Q: What does r²SCAN+rVV10 give for monoclinic Au3CoNi2O6 (C2/m, monoclinic) (remark: not the ground state; doubtful: the cell and its end members may not have kept one structure)?
A: The excess enthalpy over a mechanical mixture of R-3m AuCoO2 and R-3m AuNiO2 is -2.052 meV atom⁻¹.

Q: What does GAM give for monoclinic Au3Co2NiO6 (C2/m, monoclinic) (remark: not the ground state; doubtful: it includes the strain energy of another functional's geometry)?
A: The excess enthalpy over a mechanical mixture of R-3m AuCoO2 and R-3m AuNiO2 is 10.34 meV atom⁻¹.